Computed values

compound & case & theory & remark & electron affinity [eV] \\
\hline
ordered InSe$_{0.5}$S$_{0.5}$ & 2D slab, in-plane ε$_{xx}$ = ε$_{yy}$ = +1.5% & optB88-vdW & doubtful & 4.84 \\
SnTiHf$_{2}$S$_{8}$ & 2D slab & PBE & - & 5.65 \\